PBEsol+D3(BJ) run on Mg6PbO8 in Fm-3m (remark: doubtful) finished: harmonic mean of the directional hole effective masses = 1.382 mₑ
MACE-MPA-0 (machine-learned potential) run on SrCuGa₃ in I4mm, #107 finished: C44 = 36.86 GPa, Poisson's ratio (Voigt–Reuss–Hill average) = 0.252, polycrystalline longitudinal elastic wave velocity v_l = 3.933 km s⁻¹, transverse acoustic velocity v_T in polycrystalline form = 2.265 km s⁻¹, θ_D^el = 274.1 K
r²SCAN run on CaLuS₂ in P6₃/mmc, #194 finished: density = 5.500 g/cm^3, mean distance to the closest neighbouring atom = 2.730 Å, a = 3.846 Å, length of lattice vector c = 13.16 Å, ⟨d⟩ from the Lu site to its 6 NNs = 2.696 Å
vdW-DF-C09 run on Ca₂Ag₃Au in R-3m, #166, at the lattice parameters of Ca₂Pd₃Au finished: calculated E_gap = 0.00 eV
r²SCAN run on Ti₂W₂GeSi in P4mm, #99 finished: ρλ along the c-axis = 19.88 10⁻¹⁶ Ω m²
r²SCAN run on YCo4Ga in F-43m finished: density = 7.801 g/cm^3, mean distance to the closest neighbouring atom = 2.599 Å, a = 6.951 Å, ⟨d⟩ from the Y site to its 16 NNs = 2.914 Å
GGA-PBEsol run on BaSr₅Mg₂Ag₄ in I4/mmm, #139 finished: density of electronic states g(E) within roughly 0.4 eV on either side of the Fermi level = 0.778 states/eV per atom, Hill shear modulus = 12.91 GPa, Young's modulus (Voigt–Reuss–Hill average) = 33.43 GPa, frequency of the highest optical mode at Γ in the computed cell = 163.4 cm⁻¹, mixing enthalpy with respect to P4/mmm Ba₃MgAg₂ and P4/mmm Sr₃MgAg₂ = 1.254 meV/atom, Poisson's ratio (Voigt–Reuss–Hill average) = 0.295
r²SCAN run on Sr2Zn2GeSn in P-6m2, on the lattice of Ba2Zn2GeSn (remark: doubtful) finished: density of electronic states g(E) within roughly 0.2 eV on either side of the Fermi level = 0.253 states/eV per atom, polarization-averaged intraband plasma energy = 1.977 eV, free-carrier plasma energy in the ab plane = 2.329 eV, intraband plasma frequency ω_p (E ∥ c) = 0.932 eV
GGA-PBEsol run on HfSiC₂ in P6₃mc, #186 finished: V/N = 13.0 Å³/atom
WC run on ZrTaMo₂Ge₂ in P4mm, #99 (remark: doubtful: it includes the strain energy of another functional's geometry) finished: heat of formation = -0.35 eV/atom
HSE06 run on TiSi₂C₃ in P3m1, #156, +1% biaxial strain in (10-10), no Poisson relaxation finished: calculated lowest direct band-gap energy E_dir = 2.033 eV
HSE12s run on Cd₃Sn₃S₄Se₂ in P3m1, #156 (remark: doubtful: so small a gap may close between the k-points) finished: calculated E_gap = 0.03 eV